Calculated properties

With r²SCAN+rVV10 shifted to the HSE06 gap, we obtain for Ba3In2P4 (Pnnm) a static refractive index n(0) of 2.95, a high-frequency dielectric constant of 8.71, a n(589 nm) of 3.40, a long-wavelength birefringence of 0.148, a birefringence at 589 nm of 0.505 and a direct absorption onset at α = 1 μm⁻¹ of 1.45 eV.
Calculations on trigonal KCuFe2Cl8 (P-3, #147) with r²SCAN+U+rVV10 shifted to the HSE06 gap yield a static refractive index n(0) of 2.11, a high-frequency dielectric constant of 4.46, a n(589 nm) of 3.24, a long-wavelength birefringence of 0.100, a birefringence at 589 nm of 1.128 and a direct absorption onset at α = 1 μm⁻¹ of 1.93 eV.
With r²SCAN+rVV10 shifted to the HSE06 gap, we obtain for Ra2CuCl6 (P21/c) a static refractive index n(0) of 1.76, a high-frequency dielectric constant of 3.11, a n(589 nm) of 1.80, a long-wavelength birefringence of 0.065, a birefringence at 589 nm of 0.083 and a Vd of 23.
With r²SCAN shifted to the HSE06 gap, we obtain for monoclinic KVOF4 (P2_1/c, #14) a static refractive index n(0) of 1.63, a high-frequency dielectric constant of 2.67, a n(589 nm) of 1.66, a long-wavelength birefringence of 0.100, a birefringence at 589 nm of 0.107 and a Vd of 37.
With r²SCAN+U shifted to the HSE06 gap, we obtain for monoclinic Cs3UF6 (C2/m, #12) a static refractive index n(0) of 1.52, a high-frequency dielectric constant of 2.31, a n(589 nm) of 1.54, a long-wavelength birefringence of 0.004, a birefringence at 589 nm of 0.004 and a direct absorption onset at α = 1 μm⁻¹ of 3.23 eV.
With r²SCAN shifted to the HSE06 gap, we obtain for NaNb3Cl8 (R-3m) a static refractive index n(0) of 2.35, a high-frequency dielectric constant of 5.51, a n(589 nm) of 2.11, a long-wavelength birefringence of 0.573, a birefringence at 589 nm of 0.422 and a direct absorption onset at α = 1 μm⁻¹ of 1.77 eV.
With r²SCAN+rVV10 shifted to the HSE06 gap, we obtain for trigonal Nb3SI3Br4 (P3m1, #156) a static refractive index n(0) of 2.80, a high-frequency dielectric constant of 7.83, a n(589 nm) of 2.76, a long-wavelength birefringence of 0.473, a birefringence at 589 nm of 0.344 and a direct absorption onset at α = 1 μm⁻¹ of 1.52 eV.
Calculations on Ba2OAtF (C2/m) with r²SCAN+rVV10 shifted to the HSE06 gap yield a static refractive index n(0) of 1.91, a high-frequency dielectric constant of 3.66, a n(589 nm) of 1.96, a long-wavelength birefringence of 0.042, a birefringence at 589 nm of 0.051 and a Vd of 25.
Calculations on CsPt2Se3 (R-3m) with r²SCAN+rVV10 shifted to the HSE06 gap yield a static refractive index n(0) of 2.90, a high-frequency dielectric constant of 8.42, a n(589 nm) of 3.86, a long-wavelength birefringence of 0.623, a birefringence at 589 nm of 1.635 and a direct absorption onset at α = 1 μm⁻¹ of 1.84 eV.
Calculations on tetragonal Ac2ONBr (I-4m2, #119) with r²SCAN+rVV10 shifted to the HSE06 gap yield a static refractive index n(0) of 2.22, a high-frequency dielectric constant of 4.92, a n(589 nm) of 2.33, a long-wavelength birefringence of 0.063, a birefringence at 589 nm of 0.093 and a direct absorption onset at α = 1 μm⁻¹ of 2.68 eV.
With r²SCAN+U shifted to the HSE06 gap, we obtain for monoclinic FeH2P3O10 (P2_1/c, #14) a static refractive index n(0) of 1.62, a high-frequency dielectric constant of 2.63, a n(589 nm) of 1.65, a long-wavelength birefringence of 0.038, a birefringence at 589 nm of 0.043 and a Vd of 37.
Calculations on NiTi2O5 (C2/c) with r²SCAN+U shifted to the HSE06 gap yield a static refractive index n(0) of 2.28, a high-frequency dielectric constant of 5.19, a n(589 nm) of 2.37, a long-wavelength birefringence of 0.087, a birefringence at 589 nm of 0.097 and a Vd of 20.
In experiments on Ca4Al2O6Br2(H2O)10 (hexagonal), the refractive index is 1.556 (at 589 nm, in the basal plane). Calculations on Ca2Al(OH)6Br·2H2O (P-1) with r²SCAN+rVV10 shifted to the HSE06 gap yield a static refractive index n(0) of 1.58, a high-frequency dielectric constant of 2.51, a n(589 nm) of 1.60, a long-wavelength birefringence of 0.046, a birefringence at 589 nm of 0.048 and a Vd of 56.
With r²SCAN+rVV10 shifted to the HSE06 gap, we obtain for orthorhombic Fr2MnS2 (Ibam, #72) a static refractive index n(0) of 2.06, a high-frequency dielectric constant of 4.25, a n(589 nm) of 2.15, a long-wavelength birefringence of 0.109, a birefringence at 589 nm of 0.134 and a Vd of 15.
Calculations on orthorhombic CsCdRhF6 (Imma, #74) with r²SCAN shifted to the HSE06 gap yield a static refractive index n(0) of 1.59, a high-frequency dielectric constant of 2.54, a n(589 nm) of 1.62, a long-wavelength birefringence of 0.060, a birefringence at 589 nm of 0.089 and a Vd of 28.
With r²SCAN shifted to the HSE06 gap, we obtain for rhombohedral HgCd2NpO6 (R3, #146) a static refractive index n(0) of 2.24, a high-frequency dielectric constant of 5.04, a n(589 nm) of 2.35, a long-wavelength birefringence of 0.027, a birefringence at 589 nm of 0.027 and a Vd of 15.